Simulation summary

At the RPBE on rescaled r2SCAN geometries level, a free-standing 1.13 nm thick (100) film of HfN in Fm-3m (5 atomic layers, 300 K, current along [001]) (remark: not checked against measurements) shows a ballistic electrical conductance per unit transverse length of 12.9 G₀/nm, a ballistic conductance per unit area of 0.876 ×10¹⁵ S/m², a Sharvin conductance per unit area relative to the bulk value of 0.841 and a σ/σ_bulk in the constant relaxation time approximation with τ = τ_bulk of 0.707.
According to PBEsol on rescaled r2SCAN geometries, a freestanding 1.62 nm thick membrane with (10-10) surface orientation, made of NbSi2 in P6222 (23-layer slab, Si-terminated on both sides, outermost Si–Si interlayer spacing 0.66 Å before relaxation, transport along [0001] at 300 K) (remark: not checked against measurements) has a ballistic electrical conductance per unit transverse length of 6.06 G₀/nm, a ballistic conductance per unit area of 0.291 ×10¹⁵ S/m², a Sharvin conductance per unit area relative to the bulk value of 0.829 and a σ/σ_bulk in the constant relaxation time approximation with τ = τ_bulk of 0.323.
According to PBEsol on rescaled r2SCAN geometries, a freestanding 1.21 nm thick membrane with (010) surface orientation, made of PdSi in Pnma (7-monolayer film, J ∥ [001], 300 K) (remark: not checked against measurements) has a ballistic electrical conductance per unit transverse length of 6.08 G₀/nm, a ballistic conductance per unit area of 0.392 ×10¹⁵ S/m², a Sharvin conductance per unit area relative to the bulk value of 0.847 and a σ/σ_bulk in the constant relaxation time approximation with τ = τ_bulk of 0.532.
According to RPBE on rescaled r2SCAN geometries, a freestanding 0.41 nm thick membrane with (100) surface orientation, made of Ta2Si in I4/mcm (conduction along [010] at 300 K, 4 layers of atoms, each face ending in silicon) (remark: not checked against measurements) has a ballistic electrical conductance per unit transverse length of 2.88 G₀/nm, a ballistic conductance per unit area of 0.538 ×10¹⁵ S/m², a Sharvin conductance per unit area relative to the bulk value of 1.34 and a σ/σ_bulk in the constant relaxation time approximation with τ = τ_bulk of 1.07.
At the PBEsol + non-self-consistent spin-orbit coupling on rescaled r2SCAN geometries level, a freestanding 1.3 nm thick membrane with (0001) surface orientation, made of TaN in P-6m2 (9-atomic-layer slab, Ta termination on both surfaces, ordered Cl overlayer adsorbed on the upper one at a coverage of 6.7 atoms/nm², 300 K, current ∥ [11-20]) (remark: not checked against measurements; a slightly lower magnetic state may exist; the adsorbed atoms are so close that they probably repel and overlap) shows a ballistic-limit G/W (chemical potential shift Δμ = -0.2 eV) of 6.02 G₀/nm, a ballistic-limit G/W (chemical potential shift Δμ = -0.1 eV) of 5.36 G₀/nm, a ballistic-limit G/W (chemical potential shift Δμ = +0.1 eV) of 3.34 G₀/nm and a ballistic-limit G/W (chemical potential shift Δμ = +0.2 eV) of 3.03 G₀/nm.
At the PBEsol + non-self-consistent spin-orbit coupling on rescaled r2SCAN geometries level, a freestanding 0.84 nm thick membrane with (10-10) surface orientation, made of MoP in P-6m2 (asymmetric slab of 6 atomic layers, ordered O adlayer of 9.7 atoms/nm² on the P-terminated top surface, T = 300 K, transport along [0001]) (remark: not checked against measurements) shows a ballistic electrical conductance per unit transverse length of 4.38 G₀/nm, a ballistic conductance per unit area of 0.406 ×10¹⁵ S/m², a Sharvin conductance per unit area relative to the bulk value of 0.536, a σ/σ_bulk in the constant relaxation time approximation with τ = τ_bulk of 0.249 and a ballistic conductance normalized to the clean-film value in the same crystallographic direction of 0.506.
At the r2SCAN meta-GGA level, a freestanding 0.85 nm thick membrane with (110) surface orientation, made of AuAl2 in Fm-3m (4-monolayer film, J ∥ [001], 300 K) (remark: not checked against measurements) shows a ballistic-limit G/W (chemical potential shift Δμ = -0.2 eV) of 8.22 G₀/nm, a ballistic-limit G/W (chemical potential shift Δμ = -0.1 eV) of 7.38 G₀/nm, a ballistic-limit G/W (chemical potential shift Δμ = +0.1 eV) of 7.94 G₀/nm and a ballistic-limit G/W (chemical potential shift Δμ = +0.2 eV) of 7.54 G₀/nm.
According to PBEsol on rescaled r2SCAN geometries, a freestanding 1.24 nm thick membrane with (010) surface orientation, made of TiSi2 in Fddd (at 300 K with current in the [10-1] direction, ordered chlorine adatoms on the upper surface at 4.9 per nm², 18 atomic planes, both surfaces ending in silicon and cut 0.72 Å above the nearest underlying titanium plane, axes a, b, c in order of increasing length) (remark: not checked against measurements) has a ballistic-limit G/W (chemical potential shift Δμ = -0.2 eV) of 6.41 G₀/nm, a ballistic-limit G/W (chemical potential shift Δμ = -0.1 eV) of 5.90 G₀/nm, a ballistic-limit G/W (chemical potential shift Δμ = +0.1 eV) of 5.24 G₀/nm and a ballistic-limit G/W (chemical potential shift Δμ = +0.2 eV) of 5.12 G₀/nm.
At the RPBE on rescaled r2SCAN geometries level, a free-standing 0.42 nm thick (10-11) film of Re in P63/mmc (4 atomic layers, both faces Re-terminated and cut 0.35 Å above the next layer, 300 K, current along [11-2-3]) (remark: not checked against measurements) shows a ballistic electrical conductance per unit transverse length of 4.93 G₀/nm, a ballistic conductance per unit area of 0.900 ×10¹⁵ S/m², a Sharvin conductance per unit area relative to the bulk value of 0.652 and a σ/σ_bulk in the constant relaxation time approximation with τ = τ_bulk of 0.277.
According to r2SCAN meta-GGA, a freestanding 1.14 nm thick membrane with (001) surface orientation, made of TaP in I41md (thickness: 8 atomic layers, termination: asymmetric (Ta on top), top-side adsorbate: ordered F at 9 atoms/nm², temperature: 300 K, transport axis: in-plane <100> with the higher conductance) (remark: not checked against measurements) has a ballistic-limit G/W (chemical potential shift Δμ = -0.2 eV) of 8.81 G₀/nm, a ballistic-limit G/W (chemical potential shift Δμ = -0.1 eV) of 7.79 G₀/nm, a ballistic-limit G/W (chemical potential shift Δμ = +0.1 eV) of 6.34 G₀/nm and a ballistic-limit G/W (chemical potential shift Δμ = +0.2 eV) of 4.74 G₀/nm.
At the PBEsol + non-self-consistent spin-orbit coupling on rescaled r2SCAN geometries level, a free-standing 1.1 nm thick (100) film of CoSi in P213 (20 atomic layers, both faces Co/Si-terminated and cut 0.87 Å above the next Co/Si layer, with 5.2 Cl atoms/nm² adsorbed in an ordered layer on the top face, 300 K, current along the less conductive in-plane <100> axis) (remark: not checked against measurements; functionals differ widely on its moments) shows a ballistic electrical conductance per unit transverse length of 2.91 G₀/nm, a ballistic conductance per unit area of 0.206 ×10¹⁵ S/m², a Sharvin conductance per unit area relative to the bulk value of 2.77, a σ/σ_bulk in the constant relaxation time approximation with τ = τ_bulk of 1.84 and a ballistic conductance normalized to the clean-film value in the same crystallographic direction of 0.619.
At the PBEsol + non-self-consistent spin-orbit coupling on rescaled r2SCAN geometries level, a free-standing 0.45 nm thick (100) film of TaC in Fm-3m (2 atomic layers, 300 K, current along [001]) (remark: not checked against measurements) shows a ballistic electrical conductance per unit transverse length of 5.84 G₀/nm, a ballistic conductance per unit area of 1.02 ×10¹⁵ S/m², a Sharvin conductance per unit area relative to the bulk value of 1.07 and a σ/σ_bulk in the constant relaxation time approximation with τ = τ_bulk of 0.771.
According to r2SCAN meta-GGA, a freestanding 0.23 nm thick membrane with (112) surface orientation, made of Al3Hf in I4/mmm (D0₂₂ structure, 1 atomic layer, 300 K, current along [11-1]) (remark: not checked against measurements; the relaxation wasn't fully converged; magnetic here, unlike the bulk, perhaps spuriously; functionals differ widely on its moments) has a ballistic electrical conductance per unit transverse length of 2.78 G₀/nm, a ballistic conductance per unit area of 0.918 ×10¹⁵ S/m², a Sharvin conductance per unit area relative to the bulk value of 1.89, a σ/σ_bulk in the constant relaxation time approximation with τ = τ_bulk of 1.55 and a relative contribution of the majority spin channel to the total ballistic conductance of 48 %.
According to PBEsol on rescaled r2SCAN geometries, a freestanding 0.46 nm thick membrane with (10-10) surface orientation, made of Al3Ir in P63/mmc (conduction along [0001] at 300 K, 4 layers of atoms, each face ending in aluminum) (remark: not checked against measurements; partly reconstructed from the ideal cut) has a ballistic electrical conductance per unit transverse length of 3.91 G₀/nm, a ballistic conductance per unit area of 0.656 ×10¹⁵ S/m², a Sharvin conductance per unit area relative to the bulk value of 1.67 and a σ/σ_bulk in the constant relaxation time approximation with τ = τ_bulk of 1.82.
At the RPBE on rescaled r2SCAN geometries level, a freestanding 2.28 nm thick membrane with (112) surface orientation, made of Al3Ti in I4/mmm (D0_22, 10 atomic layers thick, T = 300 K, transport along [11-1]) (remark: not checked against measurements; functionals differ widely on its moments) shows a ballistic-limit G/W (chemical potential shift Δμ = -0.2 eV) of 12.8 G₀/nm, a ballistic-limit G/W (chemical potential shift Δμ = -0.1 eV) of 11.3 G₀/nm, a ballistic-limit G/W (chemical potential shift Δμ = +0.1 eV) of 10.3 G₀/nm and a ballistic-limit G/W (chemical potential shift Δμ = +0.2 eV) of 9.19 G₀/nm.
According to PBEsol + non-self-consistent spin-orbit coupling on rescaled r2SCAN geometries, a free-standing 0.83 nm thick (101) film of IrSi in Pnma (12 atomic layers, both faces Ir-terminated and cut 0.21 Å above the next Si layer, 300 K, current along [010]) (remark: not checked against measurements; functionals differ widely on its moments) has a ballistic-limit G/W (chemical potential shift Δμ = -0.2 eV) of 3.98 G₀/nm, a ballistic-limit G/W (chemical potential shift Δμ = -0.1 eV) of 5.50 G₀/nm, a ballistic-limit G/W (chemical potential shift Δμ = +0.1 eV) of 7.93 G₀/nm and a ballistic-limit G/W (chemical potential shift Δμ = +0.2 eV) of 7.51 G₀/nm.